Task: estimate the transition-state theory on HSE06-D3(BJ)//r²SCAN+rVV10 with a CCSD(T) cluster correction result for the etch step (*Ge)2(*GeBr)GeBr + MeOH(g) → (*Ge)2(*GeBr)Ge(OCH3) + HBr(g) (MeOH replacing Br) on Ge(100)(2×1) with two Br atoms per dimer (one on each Ge) (in-plane cell area of 1.28 nm²) (remark: r2SCAN+rVV10 missed its lab check on barriers; the saddle may be that of another motion).
Answer: base-10 logarithm of the reaction rate in s⁻¹ per unoccupied site, starting from the gaseous reactant at 1 Torr and 25 °C -13.0, base-10 logarithm of the reaction rate in s⁻¹ per unoccupied site, starting from the gaseous reactant at 1 Torr and 250 °C -7.1, base-10 logarithm of the reaction rate in s⁻¹ per unoccupied site, starting from the gaseous reactant at 1 Torr and 600 °C -3.8, decadic logarithm of the barrier-crossing rate constant in s⁻¹ from the adsorbed state at 25 °C -6.6 and decadic logarithm of the barrier-crossing rate constant in s⁻¹ from the adsorbed state at 250 °C 0.4